- Nb2C (P-3m1), Mn substituting for Nb, 1 in 18: PET-OMat-S (machine-learned potential) substitution energy 1.26 eV